Calculated properties

Within r²SCAN shifted to the HSE06 gap, AlNbO4 (Pnc2) is found to have a refractive index extrapolated to infinite wavelength of 2.13, an electronic part of the relative permittivity (εel) of 4.54, a refractive index at 589 nm of 2.18, a Δn(λ → ∞) of 0.164, an optical birefringence at 589 nm of 0.183 and a reciprocal dispersive power of 30.
Within r²SCAN shifted to the HSE06 gap, Li₂PbHfF₈ (No. 82) is found to have a refractive index extrapolated to infinite wavelength of 1.61, an electronic part of the relative permittivity (εel) of 2.58, a refractive index at 589 nm of 1.62, a Δn(λ → ∞) of 0.012, an optical birefringence at 589 nm of 0.012 and a reciprocal dispersive power of 57.
Within r²SCAN+rVV10 shifted to the HSE06 gap, GdIrBr6 (C2) is found to have a refractive index extrapolated to infinite wavelength of 2.11, an electronic part of the relative permittivity (εel) of 4.44, a refractive index at 589 nm of 2.19, a Δn(λ → ∞) of 0.049, an optical birefringence at 589 nm of 0.062 and a reciprocal dispersive power of 16.
Sr₆PuO₈ (No. 225) was studied in r²SCAN shifted to the HSE06 gap, where its refractive index extrapolated to infinite wavelength equals 1.76, its electronic part of the relative permittivity (εel) equals 3.09, its refractive index at 589 nm equals 1.78, its reciprocal dispersive power equals 48, its E_onset (direct absorption, α = 1/μm) equals 4.16 eV and its calculated optical absorption onset relative to Eg equals 0.53 eV.
Within r²SCAN+rVV10 shifted to the HSE06 gap, CsBaNbO₄ (No. 11) is found to have a refractive index extrapolated to infinite wavelength of 1.75, an electronic part of the relative permittivity (εel) of 3.06, a refractive index at 589 nm of 1.77, a Δn(λ → ∞) of 0.061, an optical birefringence at 589 nm of 0.065 and a reciprocal dispersive power of 42.
Cs4TiS4 (P42/nmc) was studied in r²SCAN+rVV10 shifted to the HSE06 gap, where its refractive index extrapolated to infinite wavelength equals 1.96, its electronic part of the relative permittivity (εel) equals 3.83, its refractive index at 589 nm equals 2.05, its Δn(λ → ∞) equals 0.012, its optical birefringence at 589 nm equals 0.014 and its reciprocal dispersive power equals 14.
Within r²SCAN shifted to the HSE06 gap, EuIr₄In₂Ge₄ (No. 121) is found to have a refractive index extrapolated to infinite wavelength of 4.45, an electronic part of the relative permittivity (εel) of 19.8, a refractive index at 589 nm of 4.23, a Δn(λ → ∞) of 0.196, an optical birefringence at 589 nm of 0.376 and an E_onset (direct absorption, α = 1/μm) of 0.82 eV.
Within r²SCAN+rVV10 shifted to the HSE06 gap, Cu₂Cd₃Br₈ (No. 12) is found to have a refractive index extrapolated to infinite wavelength of 2.02, an electronic part of the relative permittivity (εel) of 4.07, a refractive index at 589 nm of 2.08, a Δn(λ → ∞) of 0.057, an optical birefringence at 589 nm of 0.065 and a reciprocal dispersive power of 21.